Simulation summary

Crystal & Space group & Case & Functional & Remark & Result & experimental value \\
\hline
WMo3SeTe7 & P3m1 & +1.5% biaxial strain in the (0001) plane, other dimensions held & r²SCAN+rVV10 & - & hole mass (harmonic mean over directions) 1.144 m_e; energy relative to the unstrained cell 5.804 meV/atom; mean in-plane stress, positive in tension 2.411 GPa & - \\
SnO$_2$ & No. 154 & - & GLLB-SC & doubtful & hole mass (harmonic mean over directions) 3.227 m_e & - \\
SiS2 & C2 & - & DFT-r2SCAN & - & hole mass (harmonic mean over directions) 1.536 m_e & - \\
TiGeO$_4$ & No. 216 & cell parameters taken from SiGeO$_4$ & DFT-PBE & doubtful & hole mass (harmonic mean over directions) 2.274 m_e & - \\
Pd3Nb2S8 & Pbam & on the lattice of Pd3Nb2Se8 & DFT-PBEsol & doubtful: a control may not isolate what it is meant to, or may not be quite as described & hole mass (harmonic mean over directions) 0.864 m_e & - \\
Ba2TiSnO6 & P4/mmm & - & DFT-PBEsol & doubtful & hole mass (harmonic mean over directions) 1.103 m_e & - \\
ordered CdS$_{0.5}$Se$_{0.5}$ & No. 115 & (001) in-plane biaxial strain of -3.6%, no out-of-plane cell relaxation & PBE+rVV10L & - & hole mass (harmonic mean over directions) 0.204 m_e & - \\
ordered ScIn$_{0.5}$Ga$_{0.5}$O$_3$ & No. 146 & - & DFT (LDA) & doubtful & hole mass (harmonic mean over directions) 1.484 m_e & - \\
cubic perovskite CaHfO$_3$ & No. 221 & - & WC & doubtful & hole mass (harmonic mean over directions) 1.264 m_e & - \\
huntite-type LaFe$_3$B$_4$O$_{12}$ & - & +1.5% (0001) biaxial strain & DFT-PBEsol & not the ground state; doubtful: two programs disagree under PBEsol & hole mass (harmonic mean over directions) 2.626 m_e & - \\
Bi$_2$S$_3$ & - & atomically thin sheet, biaxial in-plane strain ε = +1% & DFT-PBEsol & - & hole mass (harmonic mean over directions) 0.968 m_e; energy relative to the unstrained cell 1.508 meV/atom; mean in-plane stress, positive in tension 0.928 N/m & - \\
KI & Pm-3m & - & DFT-r2SCAN & - & hole mass (harmonic mean over directions) 0.850 m_e; shear modulus (Hill average) 7.19 GPa; Young's modulus (Hill average) 18.55 GPa; elastic constant C11 36.40 GPa; elastic constant C12 3.94 GPa & KI (Fm-3m): shear modulus 6.21 GPa, Young's modulus 14 GPa \\